Computed values

cesium barium cadmium sulfide (Cs2BaCd2S4) [C2/m, No. 12]
functional: MS-B86bl
remark: doubtful
harmonic average of the effective mass of holes over crystal directions: 1.207 m_e

ordered MoS1.5Te0.5 [Pmc21, No. 26]
functional: LDA
harmonic average of the effective mass of holes over crystal directions: 1.038 m_e

SnSSe [C2/m, No. 12], atomically thin sheet, 1 monolayer
functional: r2SCAN+D3(BJ)
harmonic average of the effective mass of holes over crystal directions: 0.414 m_e

lanthanum gallium selenide (LaGaSe2) [Pmc21, No. 26]
functional: r²SCAN
harmonic average of the effective mass of holes over crystal directions: 0.403 m_e

Mg2Zn2Se3Te [Cm, No. 8]
functional: r²SCAN
harmonic average of the effective mass of holes over crystal directions: 0.388 m_e

Cs2Br2Cl3F [P3m1]
functional: r²SCAN
remark: doubtful
harmonic average of the effective mass of holes over crystal directions: 8.714 m_e

AgIn2PSe2 [I-4m2, No. 119]
functional: MS1
remark: doubtful: the gap is so narrow that the bands may be inverted
harmonic average of the effective mass of holes over crystal directions: 0.111 m_e

cesium rubidium strontium antimonide (CsRb3Sr4Sb4) [I4mm, No. 107]
functional: r²SCAN
harmonic average of the effective mass of holes over crystal directions: 0.949 m_e
Hill shear modulus: 7.11 GPa
modulus of elasticity (Hill average): 18.64 GPa
excess enthalpy over a mechanical mixture of P4/nmm RbSrSb and P4/nmm CsSrSb: 1.365 meV per atom
Poisson's ratio (Voigt–Reuss–Hill average): 0.310
polycrystalline longitudinal sound velocity: 2.665 km/s

Al4AsPSb2 [C2, No. 5]
functional: PBEsol
harmonic average of the effective mass of holes over crystal directions: 0.258 m_e
excess enthalpy over a mechanical mixture of I-42d Al2AsSb and I-42d Al2PSb: 1.025 meV per atom

KPb2C2O6F [P63/mmc], sheet, 1 layer
functional: r2SCAN+D3(BJ)
harmonic average of the effective mass of holes over crystal directions: 1.938 m_e

MgCu2SiSe4 [I-42m]
functional: GAM
harmonic average of the effective mass of holes over crystal directions: 0.408 m_e

Mg2Pb3Se3Te2 [Imm2, No. 44]
functional: PBEsol
remark: doubtful
harmonic average of the effective mass of holes over crystal directions: 0.391 m_e

cesium potassium sodium selenide (CsKNa2Se2) [P4mm, No. 99]
functional: HSE06
harmonic average of the effective mass of holes over crystal directions: 1.143 m_e

Cs2KHSe2O8 [C2/m, No. 12]
functional: r²SCAN
remark: doubtful
harmonic average of the effective mass of holes over crystal directions: 5.539 m_e

Bi5Sb3O14 [P-1, No. 2]
functional: r²SCAN
remark: doubtful
harmonic average of the effective mass of holes over crystal directions: 2.144 m_e

PdN2O6 [P21/c], sheet, 1 layer
functional: v2-sregTM
harmonic average of the effective mass of holes over crystal directions: 3.157 m_e

Pb2In3GaO8 [R-3m]
functional: r²SCAN
harmonic average of the effective mass of holes over crystal directions: 1.092 m_e
excess enthalpy over a mechanical mixture of Fd-3m PbIn2O4 and Fd-3m PbGa2O4: -13.53 meV per atom

calcium tin bromide (CaSn2Br6) [C2/m, No. 12], atomically thin sheet, 3 monolayers
functional: rVV10
remark: doubtful
harmonic average of the effective mass of holes over crystal directions: 1.412 m_e

Sr2In2O5 [C2/m]
functional: r²SCAN
remark: doubtful
harmonic average of the effective mass of holes over crystal directions: 1.574 m_e

magnesium mercury zinc sulfide (MgHgZn2S4) [Cm, No. 8]
functional: r2SCAN+D4
harmonic average of the effective mass of holes over crystal directions: 0.635 m_e

Pb3Sn2SeTe4 [Imm2, No. 44]
functional: r²SCAN
harmonic average of the effective mass of holes over crystal directions: 0.091 m_e

Nb3VO10 [P1]
functional: r²SCAN
harmonic average of the effective mass of holes over crystal directions: 3.071 m_e
excess enthalpy over a mechanical mixture of C2/c Nb2O5 and C2/c V2O5: 10.35 meV per atom

SrAl2S2Se2 [Cccm, No. 66]
functional: r²SCAN
harmonic average of the effective mass of holes over crystal directions: 0.785 m_e
Hill shear modulus: 22.92 GPa
modulus of elasticity (Hill average): 57.06 GPa
Poisson's ratio (Voigt–Reuss–Hill average): 0.245
polycrystalline longitudinal sound velocity: 4.473 km/s
S-wave velocity of the polycrystalline material: 2.601 km/s

Ba4As2S [Fd-3m, No. 227]
functional: r2SCAN+D3(BJ)
harmonic average of the effective mass of holes over crystal directions: 1.599 m_e